Simulation summary

Within r2SCAN meta-GGA, the (311) face of spinel CuCr2Se4 is found to have a specific surface energy of 0.74 J/m². Within HSEsol, BaCdSe2 (Pnma, No. 62) is found to have an average volume per atom of 29.1 Å³ per atom.